DFT results

Calculations on an isolated system of one neutral tin atom and one neutral rhenium atom (lowest electronic state found, the interaction energy over the bare nuclei's repulsion) with scalar-relativistic r2SCAN (remark: not checked against measurements; lacks spin-orbit coupling, which matters here) yield a Coulomb screening factor for atoms 1.1 Å apart of 0.00378, a Coulomb screening factor for atoms 1.2 Å apart of 0.00269, a Coulomb screening factor for atoms 1.3 Å apart of 0.00192, a Coulomb screening factor for atoms 1.4 Å apart of 0.00136, a Coulomb screening factor for atoms 1.5 Å apart of 0.000955 and a Coulomb screening factor for atoms 1.6 Å apart of 0.000655.

Calculations on the gas-phase dissociative ionization e⁻ + WF5(OEt) → WF5 + OEt⁺ (rearranged) + 2 e⁻ with B2GP-PLYP-D3(BJ)//ωB97X-D3(BJ) (remark: not checked against measurements) yield a thermodynamic threshold energy at 0 K of 10.39 eV.

With LAK on r2SCAN geometries, we obtain for an O atom (bonded to 1 In and 2 Zn; 3.67 Å from the defect) at interstitial H (charge +1; as a hydroxyl; nearest metals Ga at 2.4 Å, Ga at 2.4 Å, In at 2.9 Å, In at 3.1 Å and Ga at 3.1 Å) in amorphous 2:2:1 indium-gallium-zinc oxide (remark: such values missed their lab check; a learned potential made the glass) a ¹⁷O C_Q of 4.92 MHz.

With r2SCAN + Landauer transport, we obtain for the FeB-type TiSi(010)–F–FeB-type TiSi(010) junction with 7.7 F atoms per nm² (listed from the bottom up, close-packed rows parallel) (remark: this method missed its lab check on sharp joins of pure metals; an idealized interface; it has moments that may be an artifact) a Sharvin-corrected specific resistance of 6.39 fΩ m², a mean electron reflectance of 61.5 % and a G/A (Landauer) of 0.09624 ×10¹⁵ S/m².

With harmonic transition-state theory on optB88-vdW//rev-vdW-DF2, we obtain for the step in which adsorbed CH2CHCCH and adsorbed O react to give adsorbed CHCHCCH and adsorbed OH on Rh(211) (remark: the same calculation in rev-vdW-DF2 missed its lab check on barriers) a lg(k_f/s⁻¹) at 200 °C, site-normalised, unit coverages of -0.1, a lg(k_f/s⁻¹) at 300 °C, site-normalised, unit coverages of 2.2, a lg(k_f/s⁻¹) at 400 °C, site-normalised, unit coverages of 3.8 and a log10(k_rev/s⁻¹) at 300 °C, per site at unit coverages of 0.8.

Calculations on the etch step COF2(g) → COF (on 1 Ga and 1 N) + F (on 1 Ga) (COF2 breaking its C-F bond) on clean GaN(10-10) surface (0.99 nm² cell) with RPBE//r2SCAN+rVV10 (remark: not checked against measurements; a barrierless path may exist; the path starts from an adduct; the saddle covers only a later part of the step) yield a reaction barrier measured from the adsorbed initial state of 0.41 eV and an E(TS) − E(separated reactants) of -0.70 eV.

Calculations on gaseous RuCl2(CO)⁻ (doublet, anion of: carbonyldichlororuthenium) with ωB97X-D3(BJ) yield a stockholder (Hirshfeld) charge on Ru of 0.12 e, a net charge on each Cl atom from Hirshfeld population analysis of -0.42 e, a net Hirshfeld charge on coordinated CO of -0.28 e, a Hirshfeld spin population ρ_spin(Ru) of 0.94, a Hirshfeld spin population ρ_spin of each Cl of 0.06 and an unpaired spin population on the carbon monoxide ligand from Hirshfeld analysis of -0.05.

With r2SCAN+rVV10, we obtain for the reaction N-H* + MoCl5 → N-MoCl4* + HCl at a full inhibitor layer of 1,2-ethanedithiol (bound by ethanedithiol + NH2* → C2H5S2* + NH3; 3.4 per nm²), less one molecule per cell, on amorphous Si3N4 with 4.3×10¹⁴ cm⁻² NH2 and 4.3×10¹⁴ cm⁻² NH (1.16 nm² cell) (remark: an unconfirmed saddle; one patch of a glass that a learned potential made; the reference layer relaxed to a lower form; the slab has a lower form) a shorter active Mo-N distance in the transition state of 2.19 Å, a reacting Mo-N distance at the transition state (longer of two) of 2.37 Å, a transition-state N–H distance (reacting atoms) of 1.04 Å, a transition-state Mo–Cl distance (reacting atoms) of 3.48 Å and a transition-state H–Cl distance (reacting atoms) of 2.24 Å.

With ωB97X-D3(BJ), we obtain for gaseous InMe(SMe) (name: (methanethiolato)(methyl)indium) an In–C distance (center to ligand) of 2.179 Å, an In–S distance of 2.396 Å and a C–In–S angle of 115 °.

With r2SCAN, we obtain for the Li_Zn-H_i associate in ZnO (charge 0, C3v symmetry, local vibrational mode: the 4th highest of 5, in a phonon gap) (remark: its lab check passed, but had no case like this) a change in harmonic wavenumber upon deuteration at the defect's H site of -5.2 cm^-1, a harmonic H/D frequency ratio with the defect's H replaced by D of 1.016, a harmonic isotope shift for ⁷Li → ⁶Li substitution at the defect Li site of 2.5 cm^-1 and a Δω_harm (¹⁶O → ¹⁸O at an O site 0.97 Å from the defect H) of -10.5 cm^-1.

Calculations on In-doped layered hexagonal Al0.67Sc0.33N (16.7% of cation sites, layers held flat) (stress-free, one quasi-random Al24Sc16In8N48 cell) with HSE06 on r2SCAN+rVV10 geometries (remark: not checked against measurements) yield a valence band offset relative to the wurtzite phase (anion-aligned) of 1.08 eV and a conduction band edge position relative to the wurtzite conduction band edge, aligned at the anions of 0.18 eV.

Calculations on an O atom (bonded to 3 In and 1 Ga; 2.65 Å from the defect) at interstitial H (charge +1; as a hydroxyl; nearest metals In at 2.7 Å, Ga at 2.7 Å, In at 2.8 Å, In at 2.8 Å and Ga at 3.2 Å) in amorphous In-Ga-Zn oxide (In:Ga:Zn = 4:2:3) with r2SCAN (remark: not checked against measurements; a learned potential made the glass; without the cell's charged background, about 0.2 eV higher per unit of positive charge; with the core hole its sign may differ) yield an initial-state ΔBE(O 1s) vs. the O mean in the defect-free film of 0.46 eV and an initial-state O 1s core-level binding energy shift relative to the same atom in the defect-free structure of 0.04 eV.

With HSE06 on r2SCAN geometries, we obtain for an O atom (bonded to 1 Ga and 3 Zn; 3.69 Å from the defect) at interstitial H (charge +1; as a hydroxyl; nearest metals Zn at 2.5 Å, Zn at 2.5 Å, Zn at 2.7 Å, Zn at 2.9 Å and Zn at 3.2 Å) in amorphous ternary oxide containing gallium and zinc in a mole ratio of 1 to 2 (remark: such values missed their lab check; a learned potential made the glass; includes a lasting rearrangement of the glass) a ¹⁷O C_Q of -1.93 MHz.

Calculations on the gas-phase dissociative ionization e⁻ + ZnEt(NEtMe) → Zn(NEtMe)⁺ + C2H5 + 2 e⁻ with PBE0-D3(BJ)//ωB97X-D3(BJ) (remark: not checked against measurements) yield a thermodynamic threshold energy at 0 K of 9.92 eV.

Calculations on cation-codoped polar orthorhombic HfO2 containing Lu (6.25% of cation sites) and Nb (6.25% of cation sites) (stress-free, one quasi-random Hf28Lu2Nb2O64 cell, single domain, axis 1 the long one and 3 along the polarization as counted from fluorite) with HSE06 (remark: not checked against measurements) yield an elastic tensor component C44 of 96 GPa, an elastic tensor component C55 of 87 GPa and an elastic tensor component C66 of 130 GPa.

With rev-vdW-DF2, we obtain for Mo((CH3)3CN)2/Mo3Si(110) (Si-terminated) a net Bader charge of the adsorbate of -1.16 e, an adsorption-induced work function shift Δφ for a surface area of 2.03 nm² per adsorbate of -0.62 eV and a highest-frequency harmonic mode of the adsorbate of 3016 cm^-1.

With r2SCAN+rVV10, we obtain for an N dangling bond (backed by two Ga and one Al) near the interface of Al2O3 on Al0.25Ga0.75N(0001) (1.1 Å into the Al0.25Ga0.75N from interface 2, the N face, (000-1), of Al0.25Ga0.75N against Al2O3, total charge 0, reaction: N• + H2 → N-H + H) (remark: one path at one site in one model; not checked against measurements) a final-state energy, E_FS, with the bare neutral dangling bond and H2 in the gas phase as the energy zero of 0.13 eV and a reaction energy at infinite separation of reactants and products of -0.14 eV.

Calculations on Al on Si's site next to interstitial O in diamond cubic Si [Fd-3m] (charge 0, spin 1/2, about Cs symmetry, nucleus: Si with 3 Si at 2.31 to 2.34 Å and 1 Al at 2.55 Å, with the most spin) with DD-PBE0 on HSE06 geometries (remark: this charge is never the stable one; probably depends on the cell's size; sensitive to the k-mesh) yield an atomic spin population (Voronoi partitioning) of 0.208 electrons.

With r2SCAN, we obtain for HfO2 in the tetragonal P42/nmc phase with 12.5% scandium and 12.5% niobium substitution on the cation sublattice (stress-free, one quasi-random Hf24Sc4Nb4O64 cell) (remark: the same calculation in r2SCAN+rVV10 missed its lab check) an energy referenced to the polar Pca21 structure of 55.5 meV per formula unit.

Calculations on AlCpI2 adsorbed on Al-terminated γ-TiAl(110) with RPBE//rev-vdW-DF2 (remark: the same calculation in rev-vdW-DF2 missed its lab check on binding energies; some starts fell apart, so it may be short-lived) yield a harmonic Gibbs free energy of adsorption at 10 Pa and 200 °C of 0.78 eV, a harmonic Gibbs free energy of adsorption at 10 Pa and 300 °C of 1.05 eV and a harmonic Gibbs free energy of adsorption at 10 Pa and 400 °C of 1.32 eV.

With vdW-DF2, we obtain for H2S on p(2×1)-O/W(110), 0.5 ML O in threefold hollows (coverage 0.88 per nm², reacted: split into SH (on W) and H (on W), 1 S-H bond opened) (remark: not checked against measurements; other products may be lower) an E_ads for reactive adsorption from the gas phase (negative if exothermic) of -1.26 eV.

With HSE06, we obtain for P21/c ZrO2 with 37.5% of the cations replaced by Ti (stress-free, one quasi-random Zr20Ti12O64 cell) (remark: not checked against measurements) a min(a_pc, b_pc, c_pc) of 5.037 Å, a middle pseudocubic lattice parameter of 5.054 Å and a length of the longest pseudocubic cell edge of 5.285 Å.

Calculations on a Ge vacancy near the interface of pseudomorphic Si0.5Ge0.5 on Si(001) (3.5 Å into the Si0.5Ge0.5 from interface 1, at a site bonded to 2 Ge + 2 Si, Fermi level at the VBM of Si0.5Ge0.5, against Ge) with r2SCAN (remark: one site in one model; not checked against measurements) yield a ΔH_f (q = -1) of 3.19 eV and a ΔH_f (q = -2) of 3.39 eV.

Calculations on fragmentation of a free Ni(PH3) molecule into PH3⁺ + Ni⁻ by inelastic electron scattering with PBE0-D3(BJ)//ωB97X-D3(BJ) (remark: not checked against measurements; the double hybrid and the other functionals disagree) yield a thermodynamic threshold energy at 0 K of 9.43 eV.

Calculations on an O vacancy binding two H atoms in amorphous In-Zn-O (In:Zn = 1:5) (6 sampled sites that can trap electrons, Fermi level at the conduction band minimum) with HSE06 (remark: a learned potential made the glass; not checked against measurements) yield a fraction of sites where charge state +2 has the lowest formation energy of 100 %.

With transition-state theory on rev-vdW-DF2//r2SCAN+rVV10, we obtain for the reaction [C6H6N]* + HfCp(NMe2)3 → NMe2* + [C6H6N]Hf(C5H5)(NMe2)2 (HfCp(NMe2)3 = (cyclopentadienyl)tris(dimethylamido)hafnium) at a full inhibitor layer of aniline (bound by aniline → C6H6N* + ½ H2; 5.4 per nm²) on Cu(111) (clean surface) (1.48 nm² cell, gas at 10 Pa) (remark: not checked against measurements; a surface atom is drawn up, over an unknown barrier; an inhibitor lifts off the surface, over an unknown barrier; from a constrained structure, not a true saddle; the final products' energy is unknown; with estimated vibrations) a log10 of the site-normalised net rate (s⁻¹) at 150 °C, parallel reactions not considered of -28.3, a log10 of the site-normalised net rate (s⁻¹) at 250 °C, parallel reactions not considered of -23.4 and a log10 of the site-normalised net rate (s⁻¹) at 350 °C, parallel reactions not considered of -20.0.

With RPBE//rev-vdW-DF2, we obtain for CH2CCH on a NiSi(010) surface terminated by both Ni and Si atoms (indexed with b < a < c) (remark: the same calculation in rev-vdW-DF2 missed its lab check) a formation energy (reference species: CH4(g), H2(g)) of 3.56 eV.

With detailed balance with unit sticking on r2SCAN+rVV10//rev-vdW-DF2, we obtain for HN(CH3)2 adsorbed on Ru(10-11) (remark: the same calculation in rev-vdW-DF2 missed its lab check on binding energies) a log10(k_d/s⁻¹) for desorption at 200 °C of -0.3, a log10(k_d/s⁻¹) for desorption at 300 °C of 2.7 and a log10(k_d/s⁻¹) for desorption at 400 °C of 4.7.

With HSE06, we obtain for Fe on Al's site in alpha-Al2O3 [R-3c] (charge +2, spin 3/2, about C3 symmetry, nucleus: Al with 6 O at 1.82 to 2.03 Å, 2.68 Å from the atom with the most spin) a ²⁷Al nuclear quadrupole coupling constant (NQCC) of 6.25 MHz, an EFG asymmetry parameter η of 0.00, an atomic spin population (Voronoi partitioning) of 0.003 electrons, a PAW-sphere s spin population of the atom of 0.001 electrons, a p-projected spin magnetization within the atom's PAW sphere of 0.001 electrons and a d-projected spin magnetization within the atom's PAW sphere of 0.001 electrons.

With HSE06 on r2SCAN geometries, we obtain for an O atom (bonded to 2 In, 1 Ga and 1 Zn; 3.91 Å from the defect) at an O vacancy holding one H (charge -1; as H on metal; the missing O was bonded to 1 In, 1 Ga and 1 Zn; nearest metals In at 1.8 Å, Zn at 1.9 Å, Ga at 2.1 Å, In at 2.7 Å and In at 3.5 Å) in InGaZnO4 with an amorphous structure (remark: such values missed their lab check; a learned potential made the glass; it may ionize in a larger cell; metals trap two of the electrons, and in HSE06 such forms are almost never as stable as charge +1) a ¹⁷O C_Q of -2.28 MHz.

Calculations on an isolated system of one neutral rhenium atom and one neutral gold atom (lowest electronic state found, relative to the separate atoms) with scalar-relativistic MP2 (remark: not checked against measurements; lacks spin-orbit coupling, which matters here) yield an interaction energy at a separation of 2 Å of 1.588 eV, an interaction energy at a separation of 2.2 Å of -1.032 eV and an interaction energy at a separation of 2.4 Å of -1.942 eV.

Calculations on wurtzite-type AlN with lutetium substituted on 16.7% of the cation sites ((0001) film at +1% biaxial strain, one quasi-random Al40Lu8N48 cell, single domain) with LDA (remark: the same calculation in r2SCAN+rVV10 missed its lab check) yield an effective piezoelectric coefficient d33,f of a clamped film along the film normal of 9.01 pm/V.